Computed values

r²SCAN+rVV10 run on Tl₅PS₄Br₂ (Amm2, #38) finished: Br 4p electron count per atom (filled states) = 5.3, occupied Br 4p band center relative to the valence band maximum = -2.23 eV
r²SCAN+rVV10 run on C₇H₈N₂O₄ (P1̄, #2) finished: C 2p electron count per atom (filled states) = 2.5, occupied C 2p band center relative to the valence band maximum = -5.08 eV, H 1s electron count per atom (filled states) = 0.6, occupied H 1s band center relative to the valence band maximum = -6.80 eV, O 2p electron count per atom (filled states) = 4.7, occupied O 2p band center relative to the valence band maximum = -3.14 eV